We ran r²SCAN on AlCu$_{5}$Si$_{2}$ (#55) and found that its intraband plasma frequency is 6.64 eV, its RMS Fermi velocity is 8.98 ×10⁵ m/s, its electrical resistivity times electron MFP is 10.5 ×10⁻¹⁶ Ω m², its minimum plasma frequency is 6.52 eV, its largest principal plasma frequency is 6.72 eV and its ρλ product along the best axis is 10.2 ×10⁻¹⁶ Ω m².
When AlMgBa (#139) is calculated with r²SCAN, the intraband plasma frequency is 3.00 eV, the RMS Fermi velocity is 4.33 ×10⁵ m/s, the electrical resistivity times electron MFP is 25.7 ×10⁻¹⁶ Ω m², the minimum plasma frequency is 1.20 eV, the largest principal plasma frequency is 3.58 eV and the ρλ product along the best axis is 18.2 ×10⁻¹⁶ Ω m².
We ran r²SCAN on ZnAu$_{4}$Sc$_{3}$ (#123) and found that its intraband plasma frequency is 4.77 eV, its RMS Fermi velocity is 5.94 ×10⁵ m/s, its electrical resistivity times electron MFP is 13.4 ×10⁻¹⁶ Ω m², its minimum plasma frequency is 4.07 eV, its largest principal plasma frequency is 5.09 eV and its ρλ product along the best axis is 12.0 ×10⁻¹⁶ Ω m².
When PtSc$_{4}$ (#87) is calculated with r²SCAN, the intraband plasma frequency is 2.51 eV, the RMS Fermi velocity is 3.16 ×10⁵ m/s, the electrical resistivity times electron MFP is 26.9 ×10⁻¹⁶ Ω m², the minimum plasma frequency is 1.57 eV, the largest principal plasma frequency is 3.75 eV and the ρλ product along the best axis is 13.8 ×10⁻¹⁶ Ω m².
When CrAgTe$_{4}$ (#10) is calculated with r2SCAN+rVV10, the intraband plasma frequency is 1.77 eV, the RMS Fermi velocity is 3.40 ×10⁵ m/s, the electrical resistivity times electron MFP is 60.6 ×10⁻¹⁶ Ω m², the minimum plasma frequency is 0.98 eV, the largest principal plasma frequency is 2.07 eV and the ρλ product along the best axis is 43.7 ×10⁻¹⁶ Ω m².
When WSr$_{2}$N$_{3}$ (#15) is calculated with r²SCAN, the intraband plasma frequency is 0.62 eV, the RMS Fermi velocity is 1.18 ×10⁵ m/s, the electrical resistivity times electron MFP is 171 ×10⁻¹⁶ Ω m², the minimum plasma frequency is 0.40 eV, the largest principal plasma frequency is 0.78 eV and the ρλ product along the best axis is 115 ×10⁻¹⁶ Ω m².
When Ga$_{4}$Ir$_{5}$Ti (#123) is calculated with r²SCAN, the intraband plasma frequency is 2.85 eV, the RMS Fermi velocity is 3.19 ×10⁵ m/s, the electrical resistivity times electron MFP is 21.4 ×10⁻¹⁶ Ω m², the minimum plasma frequency is 1.13 eV, the largest principal plasma frequency is 3.40 eV and the ρλ product along the best axis is 15.0 ×10⁻¹⁶ Ω m².
When Ti$_{2}$Se$_{3}$ (#148) is calculated with r²SCAN, the intraband plasma frequency is 1.54 eV, the RMS Fermi velocity is 1.88 ×10⁵ m/s, the electrical resistivity times electron MFP is 42.3 ×10⁻¹⁶ Ω m², the minimum plasma frequency is 0.83 eV, the largest principal plasma frequency is 1.80 eV and the ρλ product along the best axis is 32.4 ×10⁻¹⁶ Ω m².